formula & space group & functional & result \\
\hline
B2 PdCu & - & r²SCAN & average band velocity magnitude at EF 4.240 10⁵ m/s; Voigt–Reuss–Hill shear modulus 50.18 GPa; Young's modulus (Voigt–Reuss–Hill average) 137.3 GPa; single-crystal elastic constant C11 195.9 GPa; single-crystal elastic constant C12 161.6 GPa; single-crystal elastic constant C44 99.14 GPa \\
cristobalite-type BAsO4 & I-4 & GGA-PBEsol & lowest ω_opt(Γ) (< 0 if imaginary) 205.5 cm-1 \\